Simulation summary

Ti(0001) on SrHfO3(001) (orthorhombic perovskite structure) | r²SCAN+rVV10 (remark: this method failed a lab check: a work of adhesion's change between two substrates) | interfacial cleavage energy 2.36 J m-2 | interfacial work of adhesion (bounded above by 2γ of the metal) 2.36 J m-2 | Young–Dupré contact angle 91.1 deg
Fm-3m Li<sub>2</sub>O(111) grown on Pm-3m KMgF<sub>3</sub>(100) | r²SCAN+rVV10 | work of separation (WoS) 0.816 J m-2 | minimum atom–atom distance between film and substrate 1.90 Å | interfacial dipole -1.02 eV
P6<sub>3</sub>/mmc GaS(0001)/R-3c AlF<sub>3</sub>(0001) | r²SCAN+rVV10 with HSE06 band edges | VBM of GaS relative to AlF<sub>3</sub> 8.36 eV | CBM of GaS relative to AlF<sub>3</sub> -0.111 eV
Fm-3m Au(110) grown on Pm-3m ScF<sub>3</sub>(110), lattice match 2 | r²SCAN+rVV10 (remark: this method failed a lab check: work of separation) | work of separation (WoS) 0.329 J m-2
Pnma Li<sub>3</sub>PO<sub>4</sub>(100) grown on Pnma LaBO<sub>3</sub>(011) | r²SCAN+rVV10 | work of separation (WoS) 1.27 J m-2 | minimum atom–atom distance between film and substrate 1.90 Å | interfacial dipole 1.04 eV
P4/mmm FePt(001) grown on Fm-3m NaCl(100) | r²SCAN+rVV10 (remark: this method failed a lab check: work of separation) | work of separation (WoS) 0.527 J m-2
P-3m1 PtSe<sub>2</sub>(0001)/Fm-3m Li<sub>2</sub>Te(111) Schottky contact | r²SCAN+rVV10 with HSE06 band edges (remark: this method failed a lab check: a barrier's change between two metals on one substrate) | φ<sub>Bn</sub> 2.64 eV | φ<sub>Bp</sub> 0.280 eV
Ta<sub>2</sub>N<sub>3</sub>F (space group #12) | DFT-r2SCAN | volume per atom 13.8 Å³ per atom
Fm-3m SrSe(100) on Fm-3m SrS(100) | r²SCAN+rVV10 with HSE06 band edges | VBM of SrSe relative to SrS 0.797 eV | CBM of SrSe relative to SrS 0.321 eV
Ti<sub>2</sub>WIn (space group #225) | DFT-r2SCAN | shear modulus μ 52 GPa | Young's modulus E 141 GPa
P6<sub>3</sub>/mmc Ti<sub>2</sub>AlN(10-10) grown on P6<sub>3</sub>mc ZnO(10-10) | r²SCAN+rVV10 (remark: this method failed a lab check: work of separation) | work of separation (WoS) 1.51 J m-2
C2/c BeP<sub>2</sub>(110)/I-42d CuInTe<sub>2</sub>(110) | r²SCAN+rVV10 with HSE06 band edges | VBM of BeP<sub>2</sub> relative to CuInTe<sub>2</sub> -0.247 eV | CBM of BeP<sub>2</sub> relative to CuInTe<sub>2</sub> 0.470 eV
F-43m CdS(110) grown on P6<sub>3</sub>/m PrBr<sub>3</sub>(10-10) | r²SCAN+rVV10 | work of separation (WoS) 0.228 J m-2 | minimum atom–atom distance between film and substrate 2.75 Å | interfacial dipole 0.0598 eV
I4/mmm Ca4As2O(001) on F-43m CuI(110) | r²SCAN+rVV10 | work of separation (WoS) 0.681 J m-2 | minimum atom–atom distance between film and substrate 2.28 Å | interfacial dipole -1.10 eV
I4/mmm In(110) on Fm-3m SrS(100) | r²SCAN+rVV10 | minimum atom–atom distance between film and substrate 2.79 Å | interfacial dipole 1.05 eV
R-3 MgPdF<sub>6</sub>(01-12) grown on P6<sub>3</sub>mc ZnO(10-10) | r²SCAN+rVV10 | work of separation (WoS) 0.725 J m-2 | minimum atom–atom distance between film and substrate 1.98 Å | interfacial dipole 1.26 eV